RhNiAl2 (P4/mmm), +2.4% uniaxial strain along [001] by MACE-MPA-0 (machine-learned potential) => lowest zone-center optical phonon frequency (negative if imaginary) 123.9 cm-1
CuPt-ordered GaAlAs2 (R3m), -1.5% uniaxial strain along [0001] by GFN1-xTB (tight binding) => lowest zone-center optical phonon frequency (negative if imaginary) 41.62 cm-1
CdHgBr4 (P-4m2) by PBE+D3 => lowest zone-center optical phonon frequency (negative if imaginary) 10.76 cm-1
InGa2P2As (P3m1) by MACE-MPA-0 (machine-learned potential) => lowest zone-center optical phonon frequency (negative if imaginary) 57.86 cm-1